Calculated properties

According to r2SCAN, Sr2LaF7 (P3m1, #156) has a largest longitudinal e of 0.70 C/m², a largest longitudinal d of 12.5 pC/N, a largest shear d of 24.6 pC/N, a size of hydrostatic d of 3.9 pC/N, a largest longitudinal g of 111 mV m/N and a largest thickness coupling k2 of 3.7 %.

According to r2SCAN+U and HSE06, LaMnCrO6 (P-31c, #163) has a static dielectric constant of 29.

At the r2SCAN level, Mg30CdZnO32 (P4/mmm, #123) (at 300 K) shows a lattice thermal conductivity within one 100 nm grain (a) of 9.2 W/(m K), a lattice thermal conductivity within one 100 nm grain (b) of 9.2 W/(m K) and a lattice thermal conductivity within one 100 nm grain (c) of 11 W/(m K).

According to r2SCAN + spin-orbit coupling, LuBi2O4Cl (P4/mmm, #123) has a undoped carriers of each sign (900 K) of 2.8e+15 per cm³.

According to r2SCAN, CaTiN2 (Pmmn, #59) (at 600 K) has a lattice thermal conductivity of 4.2 W/(m K), an isotopically pure lattice thermal conductivity of 4.2 W/(m K), a lattice thermal conductivity in 100 nm grains of 3.7 W/(m K), a lattice thermal diffusivity of 1.5 mm²/s, an isochoric heat capacity of 2.86 MJ/(m³ K) and a heat capacity weighted anharmonic linewidth percent of frequency of 6.2.

According to r2SCAN + spin-orbit coupling, Zn2SiTe4 (I-42m, #121) has a undoped conductivity over relaxation time (900 K) of 0.0019 ×10¹⁸ per Ω m s.

At the r2SCAN level, BaZn(BO3)F (P-6) shows an elastic constant (C11) of 154 GPa, an elastic constant (C12) of 76.8 GPa, an elastic constant (C13) of 61.0 GPa, an elastic constant (C33) of 129 GPa and an elastic constant (C44) of 23.6 GPa.

According to r2SCAN, InAsO4·H2O (P-1, #2) has a static dielectric constant of 8.

At the r2SCAN+rVV10 level, Ba5Sb3F (I4/mcm, #140) (at 300 K) shows a lattice thermal conductivity of 0.49 W/(m K), an isotopically pure lattice thermal conductivity of 0.49 W/(m K), a lattice thermal conductivity in 100 nm grains of 0.44 W/(m K), a lattice thermal diffusivity of 0.46 mm²/s, an isochoric heat capacity of 1.07 MJ/(m³ K) and a heat capacity weighted anharmonic linewidth percent of frequency of 4.7.

At the r2SCAN level, NaScGe2O6 (C2/c, #15) (at 300 K) shows a lattice thermal conductivity within one 100 nm grain (a) of 2.0 W/(m K), a lattice thermal conductivity within one 100 nm grain (b) of 2.1 W/(m K) and a lattice thermal conductivity within one 100 nm grain (c) of 3.4 W/(m K).

At the HSE06 + spin-orbit coupling level, electron transport in Sr4HfO6 (R-3c, #167) shows a highest power factor over relaxation time (300 K) of 23 ×10¹⁰ W/(m K² s), a highest power factor over relaxation time (600 K) of 37 ×10¹⁰ W/(m K² s) and a highest power factor over relaxation time (900 K) of 40 ×10¹⁰ W/(m K² s).

According to r2SCAN+rVV10, P (P-3m1) (at 300 K) has a lattice thermal conductivity of 80 W/(m K), an isotopically pure lattice thermal conductivity of 80 W/(m K), a lattice thermal conductivity in 100 nm grains of 34 W/(m K), a lattice thermal diffusivity of 49 mm²/s, an isochoric heat capacity of 1.61 MJ/(m³ K) and a heat capacity weighted anharmonic linewidth percent of frequency of 0.32. Experiment gives P (yellow, I-43m) a thermal conductivity of 0.236 W/(m K).